DFT-r2SCAN run on CeS2 in Pnma, at 600 K finished: lattice thermal conductivity = 1.4 W/(m K), isotopically pure lattice thermal conductivity = 1.4 W/(m K), lattice thermal conductivity in 100 nm grains = 1.2 W/(m K), lattice thermal diffusivity = 0.80 mm²/s, isochoric heat capacity = 1.80 MJ/(m³ K), heat capacity weighted anharmonic linewidth percent of frequency = 4.1
DFT-r2SCAN run on PrP5 in P21/m, monoclinic, at 600 K finished: lattice thermal conductivity (a) = 2.2 W/(m K), lattice thermal conductivity (b) = 3.8 W/(m K), lattice thermal conductivity (c) = 3.2 W/(m K)
DFT-r2SCAN run on ThGeO4 in I41/amd, at 600 K finished: lattice thermal conductivity (a) = 5.2 W/(m K), lattice thermal conductivity (b) = 5.2 W/(m K), lattice thermal conductivity (c) = 6.0 W/(m K)
r2SCAN+rVV10 run on In(TeO3)Cl in P21/c, monoclinic, at 600 K finished: lattice thermal conductivity = 2.2 W/(m K), isotopically pure lattice thermal conductivity = 2.2 W/(m K), lattice thermal conductivity in 100 nm grains = 1.8 W/(m K), lattice thermal diffusivity = 0.93 mm²/s, isochoric heat capacity = 2.38 MJ/(m³ K), heat capacity weighted anharmonic linewidth percent of frequency = 4.8